First-principles data

* oxygen vacancy close to the interface between amorphous Al$_2$O$_3$ and ($\bar{2}$01) β-Ga$_2$O$_3$, a-Al$_2$O$_3$ side, 1.4 Å from interface 1, site with 3 Al nearest neighbors: r²SCAN (remark: one site in one model; one charge is only metastable; a lower structure may be missing; the same calculation in HSE06 missed its lab check) (+2/+1) CTL referenced to the VBM of β-Ga$_2$O$_3$ 3.21 eV
* pristine Cu$_2$O(111) after adsorption of 7.3 HCl/nm², lateral cell area of 1.24 nm²: HSE06//r²SCAN+rVV10 (remark: a rebuilt layer, which a real surface needn't reach) highest occupied energy level in the top half of the slab with respect to vacuum -6.19 eV, conduction band edge of the slab's upper half on the absolute (vacuum) scale -3.62 eV
* vanadium adatom on titanium (0001): RPBE (remark: the same calculation in r2SCAN+rVV10 missed its lab check on barriers) adatom migration barrier for hopping in the most favorable direction 0.034 eV
* monoclinic HfO2 in P21/c, Sr on Hf's site next to W on Hf's site, charge 0, atom: W with 7 O at 1.83 to 2.25 Å, part of the defect: PBEsol ΔSCF on r²SCAN geometries (remark: such values missed their lab check, which had only other elements) ΔE$_B$(W 4f) relative to W_Hf (q = +2) -0.55 eV
* amorphous InGaZnO_x (In/Ga/Zn molar ratio 10/1/1), O atom (of a hydroxyl; neighbours In at 2.16 Å (which has 6 O), In at 2.22 Å (5 O), In at 2.46 Å (6 O); H at 0.970 Å; 0.97 Å from the defect) at interstitial H (charge +1; as a hydroxyl; nearest metals In at 2.5 Å, In at 2.6 Å, In at 2.6 Å, In at 2.8 Å and In at 3.1 Å), convolved with a 1 eV broadening function, energies calibrated on the observed peak of ZnO: r²SCAN with half a core hole (remark: such values missed their lab check; a learned potential made the glass; includes a lasting rearrangement of the glass) oxygen K-edge photoabsorption onset (defined by σ reaching 0.25 Mb) 533.14 eV, centroid energy of the O K-edge absorption spectrum between 528 and 548 eV 539.90 eV, E$_{peak}$ (O K-edge XAS, peak 1 of 3) 535.5 eV, E$_{peak}$ (O K-edge XAS, 2nd of 3 peaks) 539.7 eV, O K-edge photoabsorption peak location (no. 3 of 3) 541.5 eV
* clean (0001) face of Al$_2$O$_3$ in the alpha phase, surface O atom (bonded to 3 Al, and to S of the adsorbate; level with the adsorbate-free surface's top heavy atom) beside intact adsorbed SF4, adsorbed at a surface density of 0.73 × 10¹⁴ per cm²: r²SCAN on r²SCAN+rVV10 geometries (remark: partly dissociated, with a bond stretched by over 18%; at best metastable, as a reacted form is lower) net Bader charge of the oxygen atom in the ground state -1.44 e, QTAIM charge of O in the presence of the core hole, including the hole's charge -0.89 e
* rutile SnO2 in P42/mnm, Co on Sn's site, charge 0, spin 1/2, about D2h symmetry, nucleus: O with 1 Co at 1.92 Å and 2 Sn at 2.11 Å, 1.92 Å from the atom with the most spin, mean of 2 alike: r²SCAN on HSE06 geometries (remark: in a test radical the isotropic part was over 25% off the all-electron value) ¹⁷O isotropic hyperfine coupling constant -5.19 MHz, electron–nuclear dipolar coupling constant T for ¹⁷O (A∥ = A$_{iso}$ + 2T) -12.9 MHz
* isolated Au adatom on Cu(100) under 3% biaxial tensile strain: RPBE (remark: not checked against measurements) adatom migration barrier for hopping in the most favorable direction 0.509 eV, energy barrier for the exchange mechanism with a surface atom 0.619 eV
* 16-formula-unit anatase TiO$_2$ cell containing 1 substitutional In_Ti and 1 interstitial Li_i, zero-stress geometry in Pm, lowest-energy atomic arrangement found, directions of the perfect anatase cell, taking a ≤ b: r²SCAN+rVV10 (remark: not checked against measurements; functionals give different space groups; includes local shifts around the defects) average Ti polar off-centering along a 0.005 Å, mean Ti polar displacement along the b axis 0.000 Å, average Ti polar off-centering along c 0.001 Å
* hydroxylated α-quartz SiO$_2$(0001) (9.7 geminal silanols/nm²), ordered monolayer of the aminosilane C10H12F5NSi (O-H* + R-SiMe2(NMe2) → O-SiMe2R* + HNMe2, R = pentafluorophenyl), areal density 2.44 nm⁻², 2-molecule supercell: rev-vdW-DF2 (remark: not checked against measurements) SAM formation energy per molecule vs the unfunctionalized surface and gas-phase precursor (negative if exothermic) -0.56 eV, area-normalized reaction energy with respect to the uncoated substrate and the vapor (negative values favorable) -1.4 eV/nm²
* first-order saddle point on the gas-phase ligand-exchange pathway from AlHF$_2$ + SiH$_4$ to AlH$_2$F + SiH$_3$F, via the spin-singlet route: ωB97X-D3(BJ) length of the Al-F bond being cleaved 1.80 Å, MBO of the breaking Al–F bond 0.61, length of the Si-H bond being cleaved 1.74 Å, MBO of the breaking Si–H bond 0.45, length of the forming Al–H bond 1.68 Å, Mayer bond order (MBO) of the Al–H bond being formed 0.50
* ZrAl$_3$ in I4/mmm, unsupported nanowire of diameter 0.48 nm with its axis along [110], made, Strukturbericht D0₂₃, 6 atoms per translational repeat, stoichiometry Al$_4$Zr$_2$: r²SCAN (remark: magnetic here, unlike the bulk, perhaps spuriously) mean change in bond length after relaxation, relative to the as-cut structure -1.6 %, maximum transverse internuclear separation d$_{max}$ in the wire 3.5 Å
* TiSi$_2$ in Fddd, Sb diffusion by exchange with a vacancy, Si-site substitutional–vacancy pair, vacancy also on the Si site, a shortest and c longest axis: RPBE on r²SCAN geometries (remark: not checked against measurements) E$_b$(solute–vacancy), with E$_b$ > 0 for attraction 0.50 eV
* TaN in P$\bar{6}$2m, Ag diffusion by exchange with a vacancy, substituting for Ta, as a complex with a vacant Ta site: RPBE on r²SCAN geometries (remark: the same calculation in r2SCAN missed its lab check; may not be converged with the cell's size) activation energy of diffusion at a fixed vacancy concentration 3.92 eV
* CuAu-type In$_{0.5}$Ga$_{0.5}$As, Os substitutional on Ga ($\mathrm{Os_{Ga}}$), In and Ga in alternate (001) planes (the real alloy is mostly random), charge +1, atom: As with 1 Os at 2.37 Å, 1 Ga at 2.54 Å and 2 In at 2.67 Å, 2.4 Å from the defect: r²SCAN net Bader charge on As in the ground state -0.46 e, Bader charge difference Δq of As (defective minus pristine crystal) 0.23 e
* ZrF$_4$ (β polymorph), ($\bar{1}$11) surface, reaction Zr* + 4 F* + 3 HCOOH(g) → Zr vacancy + ZrF(HCOO)3(g) + 3 HF(g) at a top Zr atom (originally bonded to 6 F), lateral cell area of 1.80 nm²: RPBE//r²SCAN+rVV10 (remark: r2SCAN+rVV10 missed its lab check on which materials etch) energy change of the overall reaction per etched atom 1.82 eV
* substitutional Cu atom in the top layer of Ru(10$\bar{1}$1): rev-vdW-DF2 h_Cu above the clean-surface top atomic plane 0.07 Å, shift of Cu from its lattice site 0.10 Å, shortest Cu–Ru distance 2.65 Å, Bader charge on Cu 0.02 e, largest atomic displacement in the host lattice 0.04 Å
* amorphous GeO2, reaction Ge-O + HBr → Ge-Br + H-O of one molecule with one Ge-O bond, at one 1.74 Å bond picked as typical, with the attacked Ge bonded to 4 O, and the leaving O to 2 Ge at an angle of 127° to the bond: r²SCAN+rVV10 (remark: this method missed its lab check on reaction energies; a learned potential made the glass; the attacked bond doesn't fully break) overall reaction energy from the free gas molecule and guest-free glass to the product (negative if downhill) 0.24 eV
* BH2 adsorbed on Mo(321) precovered with 3.0 (CH3)3CN per nm², 1.67 nm² cell: optB88-vdW//rev-vdW-DF2 (remark: the same calculation in rev-vdW-DF2 missed its lab check on clean surfaces; the layer rearranges into a lower form than its reference; the search may have missed a lower arrangement of the layer) reaction energy of formation from gaseous BH$_3$ and gaseous H$_2$ -2.76 eV
* rock salt Al0.67Sc0.33N with Zn on 8.33% of the cation sites and O on 8.33% of the anion sites, stress-free, one quasi-random Al28Sc16Zn4N44O4 cell: r²SCAN (remark: not checked against measurements) a lattice parameter 4.242 Å
* antimonselite (Sb$_2$Se$_3$), Ta interstitial ($\mathrm{Ta_{i}}$): DD-RSH-CAM (remark: the guest may have taken a host atom's site; this charge state isn't settled) closest tantalum–selenium distance, charge state +2 2.42 Å
* Si(100)-(2×1) with Br-saturated dimers (1 Br on each dimer Si), recoil ejection of Si from the surface, kick along the outward normal to Si, 4 Si-Si bonds to the surface, 3.31 Å below the highest atom, 1.18 nm² cell at 0 K, one trajectory at 17.93 eV recoil: r²SCAN molecular dynamics mag. moment on the Si (atomic spheres, 4.92 fs) 0.00 μ_B, mag. moment on the Si (atomic spheres, 10.21 fs) 0.00 μ_B, mag. moment on the Si (atomic spheres, 14.98 fs) 0.00 μ_B, mag. moment on the Si (atomic spheres, 21.01 fs) 0.22 μ_B, mag. moment on the Si (atomic spheres, 27.65 fs) 0.22 μ_B, mag. moment on the Si (atomic spheres, 35.64 fs) 0.01 μ_B
* C in Fd$\bar{3}$m, vacancy-S pair ($\mathrm{V_{C}}$–$\mathrm{S_{C}}$), total spin moment of 1 μB in the -1 charge state and 0 μB in the -2 charge state: DD-r²SCAN + one-dimensional multiphonon theory with HSE06 coupling (remark: other routes probably dominate; such values missed their lab check badly, and real capture can be far faster) electron-capture cross section of the -1 charge state at 300 K, direct multiphonon process 2.6e-21 cm²
* vacancy-compensated Sr-doped Hf$_{0.5}$Zr$_{0.5}$O$_2$ in the antipolar Pbca structure, 3.12% Sr on cation sites, 1.56% V_O on O sites, ε$_{xx}$ = ε$_{yy}$ = +1% referred to the polar phase's (111) plane, this phase's own lowest-energy orientation, one SQS realization, Zr$_{16}$Hf$_{15}$SrO$_{63}$: HSE06 on r²SCAN+rVV10 geometries (remark: not checked against measurements) relative energy with respect to the ferroelectric Pca2_1 film -7.0 meV per formula unit
* SrTiO$_3$ in the amorphous state, reaction Ti-O + H2 → Ti-H + H-O of one molecule with one Ti-O bond, attack on Ti with 5 O ligands, at one bond of length 1.79 Å selected for a low TS, leaving O attached to 1 Ti and 3 Sr at 108°, 119° and 131° relative to the bond: r²SCAN+rVV10 (remark: a learned potential made the glass; other bonds change too; reducing the cations instead may be far more favourable; the attacked bond doesn't fully break) ZPE correction to the TS energy (relative to the gas-phase molecule and the empty glass) 0.12 eV, ZPVE contribution to the reaction energy ΔE$_r$ (w.r.t. the gas-phase reactant and guest-free glass) 0.23 eV
* bixbyite In2O3 in Ia-3, interstitial Na, charge +1, no free-carrier scattering, 1e20 defects/cm³: PBEsol (partly with r²SCAN force constants) + T-matrix and Boltzmann transport (remark: the same calculation in r2SCAN missed its lab check on dopants that give free carriers; the defect's scattering is probably a little low) mean phonon relaxation rate due to defect scattering at 0.5 THz 0.014 ns⁻¹, mean phonon relaxation rate due to defect scattering at 1 THz 0.28 ns⁻¹, mean phonon relaxation rate due to defect scattering at 1.5 THz 1.8 ns⁻¹, mean phonon relaxation rate due to defect scattering at 2 THz 7.5 ns⁻¹, mean phonon relaxation rate due to defect scattering at 3 THz 63 ns⁻¹, mean phonon relaxation rate due to defect scattering at 4 THz 70 ns⁻¹
* amorphous In-Ga-Zn oxide (In:Ga:Zn = 1:1:4), O atom (neighbours Ga at 1.81 Å (which has 4 O), Zn at 1.95 Å (4 O), Zn at 1.95 Å (4 O)), defect-free, quenched sample 5, 1 eV broadening, energy scale calibrated to ZnO's measured peak: r²SCAN with a full core hole (remark: not checked against measurements; a learned potential made the glass) maximum cross-section σ$_{max}$ of the 1st of 3 O K-edge absorption peaks 1.06 Mb, σ$_{abs}$ at O K-edge peak 2 of 3 0.51 Mb, O K-edge NEXAFS cross section at the 3rd of 3 maxima 0.50 Mb
* interfacial diffusion of Pd along the N-terminated Cu(111)–TiN(111) coincidence boundary, 4:3 coincidence cell, rotation angle 30°, TiN strained by -2.4% and -2.4%: PBEsol (remark: the same calculation in r2SCAN missed its lab check; an idealized interface) Q = E$_f$ + E$_m$ along [$\bar{1}$01] (E$_f$ = 0 if no defect must form) 1.71 eV, Q = E$_f$ + E$_m$ along [1$\bar{2}$1] (E$_f$ = 0 if no defect must form) 1.71 eV, change in diffusion activation energy from bulk to boundary (direction of lowest activation energy) -0.50 eV, Q$_{gb}$,min − Q$_{bulk}$ + E$_{seg}$ -0.52 eV
* bare Ge(100) p(2×2) surface with tilted dimers, C atom (bonded to 3 F and C; one of 2 alike) of intact adsorbed hexafluoroacetylacetone (enol), adsorbed at a surface density of 0.78 × 10¹⁴ per cm²: HSE06 ΔSCF on r²SCAN+rVV10 geometries (remark: not checked against measurements; less sure, as electrons probably drifted into a level that the hole pulls down) C 1s core-level shift relative to C bonded to 3 F and C in gas-phase Hhfac, averaged over 2 such atoms -2.48 eV
* interstitial hydrogen in the subsurface region of stepped Ir(211), H coverage 15.1 atoms/nm² (11 per cell), most weakly bound atom at its most stable subsurface site within 2.15 Å of the surface, the rest staying adsorbed: rev-vdW-DF2 maximum host-atom displacement induced by all H atoms in the cell 0.17 Å, host-lattice strain energy per cell due to all H atoms 0.47 eV
* a-In-Ga-Zn-O (In:Ga:Zn = 1:2:1) containing an H_i defect, electron chemical potential at the CBM, 32 sampled sites that can bind excess electrons: HISS (remark: a learned potential made the glass) fraction of sites with stable charge state -1 16 %
* HF-mediated Hf–O bond scission in the HfO$_2$ model cluster Hf(OH)$_3$-OHf(OH)$_3$ in water, 6 additional explicit water molecules, 1 M etchant, pathway in which the metal first binds the incoming group: r²SCAN-D4/SMD//B3LYP-D4 (remark: this method missed its lab check; the change with temperature is unreliable; the metal has fewer neighbors than in many solids, so may react far more easily than its film; the metal may hold too few waters; ωB97M-V's barriers on metals are below measured ones; forms with a further bridge, which can be much lower, were left out) log10 of the reaction rate per bond in 1/s from the Eyring equation at 80 °C with 1 M etchant 5.2